According to r2SCAN+rVV10, acetylacetone (enol) adsorbed on hydroxylated bixbyite In2O3(111), with 3.4 bridging OH per nm² (coverage 0.56 per nm², intact) (remark: at best metastable, as a reacted form is lower in r2SCAN+rVV10; a bond of the surface opens) has a length of the shortest adsorbate-to-surface C-In bond of 2.40 Å, a length of the shortest adsorbate-to-surface O-In bond of 2.26 Å, a length of the shortest adsorbate-to-surface C-O bond of 1.45 Å, a largest C-C bond length change, adsorbed minus free molecule of 0.144 Å, a maximum change in C–O bond length upon adsorption of 0.124 Å and a maximum change in O–H bond length upon adsorption of -0.029 Å.